DFT-r2SCAN run on NaCdPO4 [Pnma] finished: maximum phonon frequency = 1131 cm-1, zone-center wavenumber ν_LO of the highest longitudinal mode = 1131 cm-1, average phonon frequency ⟨ω⟩ = 418 cm-1, Debye temperature Θ_D based on the mean phonon frequency ⟨ω⟩ = 802 K, largest phonon band gap = 305 cm-1, zero-point energy correction = 77.8 meV/atom
DFT-r2SCAN run on α-GaO(OH) [Pnma], at 600 K finished: 50% thermal conductivity accumulation frequency = 92 cm-1, 90% thermal conductivity accumulation frequency = 283 cm-1
r²SCAN+U and HSE06 run on Ca2YMoO6 [P2_1/c] finished: electronic part of the relative permittivity (ε_el) = 4.36, ε_ionic = 26.2, optical index n = 2.09, birefringence Δn = 0.039, sub-bandgap reflectance = 0.124, electronic polarisability = 16.3 Å³ per formula unit
DFT-r2SCAN run on PbAs2O6 [P-31m] finished: root-mean-square displacement of Pb along one axis at 298 K = 0.097 angstrom, root-mean-square displacement of As along one axis at 298 K = 0.063 angstrom, root-mean-square displacement of O along one axis at 298 K = 0.080 angstrom